MoO2Cl2 adsorbed on a full inhibitor layer of pivalic acid (bound by tBuCOOH + OH* → C5H9O2* + H2O; 2.8 per nm²), less one molecule per cell, on non-crystalline SiO₂ with 4.1 surface OH groups per square nanometer (surface cell area 1.45 nm²) was studied in r2SCAN+rVV10 (remark: one patch of a glass that a learned potential made; the slab has a lower form), where its closest Mo···O contact, Mo of the molecule to O of an inhibitor equals 2.33 Å, its Mo height of the precursor above the pristine layer's top heavy atom equals -3.7 Å and its net Bader charge on the adsorbed molecule equals -0.05 e.
MoCl5 adsorbed on a full inhibitor layer of acetic acid (bound by AcOH + NH2* → C2H3O2* + NH3; 4.3 per nm²) on a-Si₃N₄ with 4.3 NH₂/nm² and 4.3 NH/nm² (surface cell area 1.16 nm²) was studied in r2SCAN+rVV10 (remark: one patch of a glass that a learned potential made; the slab has a lower form), where its closest Mo···O contact, Mo of the molecule to O of an inhibitor equals 2.23 Å, its Mo height of the precursor above the pristine layer's top heavy atom equals 2.3 Å and its net Bader charge on the adsorbed molecule equals -0.08 e.
MoCl5 adsorbed on a full inhibitor layer of HCOOH (bound by HCOOH → CHO2* + ½ H2; 7.4 per nm²) on pristine W(110) (surface cell area 1.48 nm²) was studied in r2SCAN+rVV10, where its closest Mo···O contact, Mo of the molecule to O of an inhibitor equals 2.13 Å, its Mo height of the precursor above the pristine layer's top heavy atom equals 1.8 Å and its net Bader charge on the adsorbed molecule equals -0.59 e.
MoCl5 adsorbed on a full inhibitor layer of CF3COOH (bound by CF3COOH + OH* → C2O2F3* + H2O; 3.6 per nm²) on non-crystalline Al₂O₃ with 7.2 surface OH groups per square nanometer (surface cell area 1.11 nm²) was studied in r2SCAN+rVV10 (remark: one patch of a glass that a learned potential made; the slab has a lower form), where its closest Mo···O contact, Mo of the molecule to O of an inhibitor equals 2.11 Å, its shortest chlorine–aluminum distance, from the molecule to the surface equals 2.34 Å, its Mo height of the precursor above the pristine layer's top heavy atom equals -0.6 Å and its net Bader charge on the adsorbed molecule equals -0.03 e.
MoO2Cl2 adsorbed on a full inhibitor layer of acetic acid (bound by AcOH + OH* → C2H3O2* + H2O; 3.9 per nm²) on non-crystalline Ta₂O₅ with 4.7 surface OH groups per square nanometer (surface cell area 1.27 nm²) was studied in r2SCAN+rVV10 (remark: one patch of a glass that a learned potential made; the slab has a lower form), where its closest Mo···O contact, Mo of the molecule to O of an inhibitor equals 2.14 Å, its Mo height of the precursor above the pristine layer's top heavy atom equals -1.0 Å and its net Bader charge on the adsorbed molecule equals -0.15 e.